DFT results

Within r²SCAN, NaSr3SiS3 in I-43m is found to have a crystallographic density D_x of 3.16 g/cm³, an energy relative to competing phases of 65 meV/atom and a cohesion energy of 4.30 eV atom⁻¹. Ta4Ir5Ga in P2/m was studied in r²SCAN (remark: with spin-orbit coupling), where its energy relative to competing phases equals 75 meV/atom. Within r2SCAN+rVV10, Be3TeSe2 in P3m1 is found to have a crystallographic density D_x of 4.60 g/cm³, an energy relative to competing phases of 43 meV/atom and a cohesion energy of 4.00 eV atom⁻¹. Within r2SCAN+rVV10, Zr5N6F2 in R-3m is found to have a total magnetic moment per atom of 0.00 μ_B/atom. Within HSE06, KLiO in C2/m is found to have a calculated E_gap of 3.64 eV. ScPt2Cd in Fm-3m was studied in r²SCAN, where its formation enthalpy equals -0.90 eV atom⁻¹. Within PBEsol, NaHf3N4 in R-3m is found to have a total magnetic moment per atom of 0.00 μ_B/atom. Mg9Al in P-6m2 (element: Al) was studied in r²SCAN, where its surface energy of the most stable facet and termination equals 0.61 J/m^2, its work function of the most stable termination of the lowest-energy surface equals 3.82 eV and its top-view Al coverage of the most stable facet equals 0.00 %. SbAsTe3 in C2/m was studied in HSE06, where its calculated E_g (direct) equals 0.64 eV. Within r²SCAN, MgSc2Ga2O7 in Pm is found to have a volume per atom of 11.1 Å^3/atom. Within r2SCAN+rVV10, averaged at 300 K, Zn3(BO3)2 in Pnnm is found to have a direction-averaged hole mass of 1.51 m_e. Within r2SCAN+rVV10, Hg9Cd9Zn2Te4S16 in P2 is found to have a formation enthalpy of -0.50 eV atom⁻¹. Within r2SCAN+U, Y4V3SiO16 in P-4m2 is found to have a bulk modulus B of 140 GPa. Within HSE06, Au2SiTe3 in Cc is found to have a calculated E_gap of 1.55 eV. Within r2SCAN+rVV10, Sb3AsS4Br4 in P1 is found to have a formation enthalpy of -0.47 eV atom⁻¹. Within r2SCANh, Sr2CdGe3(PO4)6 in Cm is found to have a calculated E_gap of 5.48 eV.